First-principles data

MgGaAlSe₃Te (No. 1); PBEsol; bulk modulus B 34 GPa
Ti₇Fe₄Co₂ (No. 12); SevenNet-0 (machine-learned potential); bulk modulus B 132 GPa
V₂CrCo (No. 123); r2SCAN (remark: doubtful); bulk modulus B 179 GPa
spinel cadmium aluminate; r2SCAN; bulk modulus B 196 GPa